{"formula": "4H-SiC", "sg": "P63mc", "case": "Ni on Si's site, 4H polytype, charge -2, spin 1, on the hexagonal site of Si, about C3v symmetry, nucleus: C with 3 Si at 1.81 Å and 1 Ni at 2.03 Å, 2.03 Å from the atom with the most spin", "xc": "PBEsol on HSE06 geometries", "isotropic ¹³C hyperfine coupling constant [MHz]": -2.51, "¹³C anisotropic hyperfine parameter b (A∥ = a + 2b) [MHz]": 0.37, "net unpaired spin inside the atomic Voronoi polyhedron [electrons]": 0.037}